compound & space group & system & method & remark & result \\
\hline
methylcyclopentadienyl (MeCp) adlayer on the (100) face of rhodium & - & 1.82 nm² cell & rev-vdW-DF2 & - & work function at a coverage of 2.2 per nm² 3.83 eV; mean net charge per adsorbate from Bader analysis, coverage 2.2 per nm² -0.27 e; work function at a coverage of 2.8 per nm² 3.71 eV; mean net charge per adsorbate from Bader analysis, coverage 2.8 per nm² -0.31 e \\
bare Co(0001) following hydrogen adsorption, 9.5 × 10¹⁴ cm⁻² H added & - & 0.63 nm² cell & RPBE//r²SCAN+rVV10 & r2SCAN+rVV10 missed its lab check on level shifts & φ 4.85 eV; work function shift with respect to the unmodified surface 0.02 eV \\
Cp/Al-terminated Ni$_2$Al$_3$(10-11) & - & 1.93 nm² cell & rev-vdW-DF2 & - & work function at a coverage of 2.1 per nm² 3.73 eV; mean net charge per adsorbate from Bader analysis, coverage 2.1 per nm² -1.34 e; work function at a coverage of 2.6 per nm² 3.81 eV; mean net charge per adsorbate from Bader analysis, coverage 2.6 per nm² -1.23 e; work function at a coverage of 3.1 per nm² 3.77 eV; mean net charge per adsorbate from Bader analysis, coverage 3.1 per nm² -0.96 e \\
trigonal Cu$_2$Al$_3$ & #164 & freestanding NW (wire axis ∥ [0001], D = 1.09 nm), 32 atoms per repeat, as Al19Cu13 & PBEsol on rescaled r²SCAN geometries & this method missed its lab check on elements' work functions & electron work function 4.46 eV \\
initially bare Ir(100), after adsorbing 0.9 Cl per nm² & - & 1.18 nm² cell & RPBE//r²SCAN+rVV10 & r2SCAN+rVV10 missed its lab check on level shifts & φ 5.33 eV; work function shift with respect to the unmodified surface -0.07 eV \\
initially clean TiN(100) after adsorption of 2.8 I atoms per nm² & - & 0.71 nm² cell & RPBE//r²SCAN+rVV10 & - & φ 5.22 eV; work function shift with respect to the unmodified surface 2.58 eV \\
initially clean ZrN(100) after adsorption of 7.2 S atoms per nm² & - & 0.84 nm² cell & rev-vdW-DF2//r²SCAN+rVV10 & a rebuilt layer, which a real surface needn't reach; the slab may be too thin & φ 5.45 eV; work function shift with respect to the unmodified surface 2.73 eV \\